Computed values

Calculations on MoGaAs (P4/nmm, no. 129) (fixed TaGaAs cell) with HSE yield a DOS near EF (about ±0.2 eV) of 0.069 states/eV per atom. With r²SCAN-L, we obtain for Ba2As (Fm-3m, no. 225) a DOS near EF (about ±0.2 eV) of 0.666 states/eV per atom and a ⟨vF⟩ of 3.808 10⁵ m/s. Calculations on Hf2Zr2C (P4/mmm, no. 123) with SCAN (remark: doubtful) yield a DOS near EF (about ±0.2 eV) of 1.106 states/eV per atom. Calculations on TaPtNi2 (I4/mmm, no. 139) with LDA yield a DOS near EF (about ±0.2 eV) of 0.411 states/eV per atom and a ⟨vF⟩ of 4.320 10⁵ m/s. With HISS, we obtain for MnCo4Ga3 (R-3m, no. 166) a DOS near EF (about ±0.2 eV) of 0.315 states/eV per atom, a spin polarisation in the vicinity of the Fermi level of -44.93 % and a maximum local spin moment of 4.205 Bohr magnetons. With r²SCAN-L, we obtain for Mg2Cu3S4Te (R3m, no. 160) ([0001] axis strained uniaxially by +3%) a DOS near EF (about ±0.2 eV) of 0.661 states/eV per atom. Calculations on Y2PtAl (Amm2, no. 38) with BEEF-vdW yield a DOS near EF (about ±0.2 eV) of 0.970 states/eV per atom and a ⟨vF⟩ of 2.379 10⁵ m/s. Calculations on Y2Cu2Sn (Cmmm, no. 65) with LDA yield a DOS near EF (about ±0.2 eV) of 0.700 states/eV per atom. Calculations on Sb2Al3N5 (I-4m2, no. 119) (external pressure of 3 GPa) with HSE yield a DOS near EF (about ±0.2 eV) of 0.172 states/eV per atom. Calculations on Cu2AuSn2 (P3m1, no. 156) with r²SCAN yield a DOS near EF (about ±0.2 eV) of 0.366 states/eV per atom, an intraband plasma frequency ωp (isotropic average) of 6.768 eV, an intraband plasma frequency ωp (E ∥ ab) of 7.161 eV, an intraband plasma frequency ωp (E ∥ c) of 5.902 eV, a mean ρ0 × λ over crystal directions of 10.86 10⁻¹⁶ Ω m² and a ρλ perpendicular to the c-axis of 10.10 10⁻¹⁶ Ω m². Calculations on WIrTiAl (F-43m, no. 216) with vdW-DF-C09 yield a DOS near EF (about ±0.2 eV) of 1.275 states/eV per atom, a ⟨vF⟩ of 3.015 10⁵ m/s and a maximum local spin moment of 0.000 Bohr magnetons. Calculations on Pb5C4Ge (Cm, no. 8) with r²SCAN+SOC yield a DOS near EF (about ±0.2 eV) of 0.107 states/eV per atom.